Q: What does r2SCAN+SOC give for electrons in the conduction band of InSiSe3 (space group P-31m, no. 162)?
A: The S (300 K, doping 1e+18 cm⁻³) is -258 μV/K, the S (300 K, doping 1e+19 cm⁻³) is -97 μV/K and the S (300 K, doping 1e+20 cm⁻³) is -63 μV/K.

Task: estimate the r2SCAN+SOC result for holes in the valence band of ZrPbTl2S4 (space group C2/c, no. 15) (remark: The undoped crystal's own electrons and holes change the coefficient by 10 μV/K or more up to 10¹⁸ per cm³ at 900 K, and the second set's often at heavier doping and lower temperature too. Those values hang on the gap, and on giving electrons and holes the same relaxation time. r2SCAN usually makes a gap too narrow. HSE06 gives these bands a gap of 1.19 eV).
Answer: S (300 K, doping 1e+18 cm⁻³) 379 μV/K, S (300 K, doping 1e+19 cm⁻³) 191 μV/K, S (300 K, doping 1e+20 cm⁻³) 58 μV/K and S (300 K, doping 1e+21 cm⁻³) 24 μV/K

Q: What does HSE06+SOC give for electrons in AuPO4 (space group C2/c)?
A: The S (300 K, doping 1e+18 cm⁻³) is -687 μV/K, the S (300 K, doping 1e+19 cm⁻³) is -489 μV/K, the S (300 K, doping 1e+20 cm⁻³) is -293 μV/K and the S (300 K, doping 1e+21 cm⁻³) is -120 μV/K.

Task: estimate the r2SCAN+SOC result for electrons in Rb2Hg2PdBr8 (space group C2/m).
Answer: S (300 K, doping 1e+18 cm⁻³) -668 μV/K, S (300 K, doping 1e+19 cm⁻³) -470 μV/K, S (300 K, doping 1e+20 cm⁻³) -270 μV/K and S (300 K, doping 1e+21 cm⁻³) -66 μV/K